Calculated properties

* gas-phase ion-pair dissociation e⁻ + LaCl$_{3}$(AsH$_{3}$) → LaCl$_{2}$(AsH$_{3}$)⁺ + Cl⁻ + e⁻: PBE0-D3(BJ)//ωB97X-D3(BJ) (remark: not checked against measurements) thermodynamic energy threshold E$_{thr}$ at 0 K 7.22 eV
* CH$_{3}$CFCF$_{3}$ + F⁻ channel of DEA to gaseous CF$_{3}$CF$_{2}$CH$_{3}$, parent molecule: 1,1,1,2,2-pentafluoropropane: r2SCAN-D4//ωB97X-D3(BJ) (remark: not checked against measurements) thermodynamic energy threshold E$_{thr}$ at 0 K 1.62 eV
* the gas-phase dissociative electron attachment e⁻ + AlOBr → AlBr⁻ + O: CCSD(T)//ωB97X-D3(BJ) (remark: not checked against measurements) thermodynamic energy threshold E$_{thr}$ at 0 K 4.10 eV
* gas-phase dissociative electron attachment e⁻ + PMe2Ph → PMe2⁻ + Ph: ωB97M-V//ωB97X-D3(BJ) (remark: not checked against measurements) thermodynamic energy threshold E$_{thr}$ at 0 K 3.01 eV
* gas-phase ion-pair dissociation e⁻ + CF$_{3}$Br → CF$_{3}$⁺ + Br⁻ + e⁻: r2SCAN-D4//ωB97X-D3(BJ) (remark: not checked against measurements) thermodynamic energy threshold E$_{thr}$ at 0 K 8.70 eV
* gas-phase dissociative ionization e⁻ + HNEtMe → NEtMe⁺ (rearranged) + H + 2 e⁻, parent molecule: ethylmethylamine: B2GP-PLYP-D3(BJ)//ωB97X-D3(BJ) (remark: this method's mean absolute error is over its lab check's limit) thermodynamic energy threshold E$_{thr}$ at 0 K 9.03 eV
* the gas-phase ion-pair formation e⁻ + ZnEt(iPr) → ZnEt⁻ + iPr⁺ + e⁻: r2SCAN-D4//ωB97X-D3(BJ) (remark: not checked against measurements) thermodynamic energy threshold E$_{thr}$ at 0 K 9.07 eV
* gas-phase dissociative ionization e⁻ + Zr(MeCp)2 → Zr(MeCp) + MeCp⁺ + 2 e⁻: ωB97M-V//ωB97X-D3(BJ) (remark: not checked against measurements; a ground state's spin is unsure) thermodynamic energy threshold E$_{thr}$ at 0 K 12.88 eV
* the gas-phase dissociative ionization e⁻ + Sn(O)Me2 → SnMe2 + O⁺ + 2 e⁻: r2SCAN-D4//ωB97X-D3(BJ) (remark: not checked against measurements) thermodynamic energy threshold E$_{thr}$ at 0 K 17.49 eV
* H-loss channel forming SiBrI⁻ in DEA to gaseous SiHBrI: B2GP-PLYP-D3(BJ)//ωB97X-D3(BJ) (remark: not checked against measurements) thermodynamic energy threshold E$_{thr}$ at 0 K 0.45 eV
* the gas-phase ion-pair formation e⁻ + FeO(OH) → Fe(OH)⁺ + O⁻ + e⁻: CCSD(T)//ωB97X-D3(BJ) (remark: not checked against measurements; some of this molecule's thresholds have a large triples correction; a ground state's spin is unsure) thermodynamic energy threshold E$_{thr}$ at 0 K 10.96 eV
* gas-phase dissociative ionization e⁻ + MgEtCl → MgEt⁺ + Cl + 2 e⁻: CCSD(T)//ωB97X-D3(BJ) (remark: not checked against measurements) thermodynamic energy threshold E$_{thr}$ at 0 K 11.29 eV
* electron-impact ion-pair formation from gas-phase Zn(O$_{2}$CH) giving Zn⁺ + O$_{2}$CH⁻: r2SCAN-D4//ωB97X-D3(BJ) (remark: not checked against measurements) thermodynamic energy threshold E$_{thr}$ at 0 K 8.33 eV
* the gas-phase dissociative ionization e⁻ + CrO2Cl → CrO2 + Cl⁺ + 2 e⁻: r2SCAN-D4//ωB97X-D3(BJ) (remark: not checked against measurements; the double hybrid and the other functionals disagree) thermodynamic energy threshold E$_{thr}$ at 0 K 17.11 eV
* gas-phase dissociative electron attachment e⁻ + InMe(nBu) → InMe + nBu⁻: ωB97M-V//ωB97X-D3(BJ) (remark: not checked against measurements) thermodynamic energy threshold E$_{thr}$ at 0 K 0.97 eV
* gas-phase ion-pair dissociation e⁻ + SbBr$_{3}$ → SbBr$_{2}$⁺ + Br⁻ + e⁻: CCSD(T)//ωB97X-D3(BJ) (remark: not checked against measurements) thermodynamic energy threshold E$_{thr}$ at 0 K 7.52 eV
* the gas-phase dissociative electron attachment e⁻ + Nb(NtBu)Cl → Nb(NtBu) + Cl⁻: B2GP-PLYP-D3(BJ)//ωB97X-D3(BJ) (remark: not checked against measurements) thermodynamic energy threshold E$_{thr}$ at 0 K 1.30 eV
* gas-phase ion-pair dissociation e⁻ + HfOF → HfF⁺ + O⁻ + e⁻: r2SCAN-D4//ωB97X-D3(BJ) (remark: not checked against measurements) thermodynamic energy threshold E$_{thr}$ at 0 K 13.18 eV
* RuH(PF$_{3}$)$_{3}$⁺ + PF$_{3}$⁻ channel in the electron-impact ion-pair dissociation of gas-phase RuH(PF$_{3}$)$_{4}$: ωB97M-V//ωB97X-D3(BJ) (remark: not checked against measurements) thermodynamic energy threshold E$_{thr}$ at 0 K 9.31 eV
* Mo(CO) + Cl⁺ + 2e⁻ channel in the electron ionization of gas-phase MoCl(CO): PBE0-D3(BJ)//ωB97X-D3(BJ) (remark: not checked against measurements) thermodynamic energy threshold E$_{thr}$ at 0 K 17.72 eV
* electron-attachment-induced dissociation of gaseous TiH into Ti⁻ and a neutral hydrogen atom: CCSD(T)//ωB97X-D3(BJ) (remark: not checked against measurements) thermodynamic energy threshold E$_{thr}$ at 0 K 2.20 eV
* the gas-phase dissociative electron attachment e⁻ + RuMeCl → RuCl + CH3⁻: PBE0-D3(BJ)//ωB97X-D3(BJ) (remark: not checked against measurements; a ground state's spin is unsure) thermodynamic energy threshold E$_{thr}$ at 0 K 2.30 eV
* gas-phase dissociative ionization e⁻ + SnEt2 → SnEt + C2H5⁺ + 2 e⁻: CCSD(T)//ωB97X-D3(BJ) (remark: not checked against measurements) thermodynamic energy threshold E$_{thr}$ at 0 K 10.29 eV
* gas-phase dissociative ionization e⁻ + AlMe(SiH3) → AlMe⁺ + SiH3 + 2 e⁻: PBE0-D3(BJ)//ωB97X-D3(BJ) (remark: not checked against measurements) thermodynamic energy threshold E$_{thr}$ at 0 K 9.24 eV
* gas-phase electron-impact dissociative ionization AlH$_{3}$(AsH$_{3}$) + e⁻ → AsH$_{3}$⁺ + AlH$_{3}$ + 2e⁻: PBE0-D3(BJ)//ωB97X-D3(BJ) (remark: not checked against measurements) thermodynamic energy threshold E$_{thr}$ at 0 K 10.23 eV
* gas-phase ion-pair dissociation e⁻ + GeClBr$_{2}$ → GeClBr⁺ + Br⁻ + e⁻: B2GP-PLYP-D3(BJ)//ωB97X-D3(BJ) (remark: not checked against measurements) thermodynamic energy threshold E$_{thr}$ at 0 K 8.03 eV
* gas-phase dissociative electron attachment e⁻ + ZnEt(NEt2) → Zn(NEt2)⁻ + C2H5: B2GP-PLYP-D3(BJ)//ωB97X-D3(BJ) (remark: not checked against measurements) thermodynamic energy threshold E$_{thr}$ at 0 K 1.69 eV
* gas-phase dissociative electron attachment e⁻ + B(vinyl) → B⁻ + C2H3: PBE0-D3(BJ)//ωB97X-D3(BJ) (remark: not checked against measurements) thermodynamic energy threshold E$_{thr}$ at 0 K 3.75 eV
* reaction Pd(CO)(g) + e⁻ → Pd⁺(g) + CO(g) + 2e⁻: ωB97M-V//ωB97X-D3(BJ) (remark: not checked against measurements) thermodynamic energy threshold E$_{thr}$ at 0 K 9.80 eV
* the gas-phase dissociative electron attachment e⁻ + HfHF → HfH⁻ + F: PBE0-D3(BJ)//ωB97X-D3(BJ) (remark: not checked against measurements) thermodynamic energy threshold E$_{thr}$ at 0 K 6.29 eV
* the gas-phase dissociative electron attachment e⁻ + AlMe2Cl → AlMeCl + CH3⁻: CCSD(T)//ωB97X-D3(BJ) (remark: not checked against measurements) thermodynamic energy threshold E$_{thr}$ at 0 K 3.49 eV
* the gas-phase dissociative electron attachment e⁻ + Hacnac → CH3NHC(CH2)CHC(O)CH3 + H⁻, parent molecule: 4-methylamino-3-penten-2-one: r2SCAN-D4//ωB97X-D3(BJ) (remark: not checked against measurements) thermodynamic energy threshold E$_{thr}$ at 0 K 2.99 eV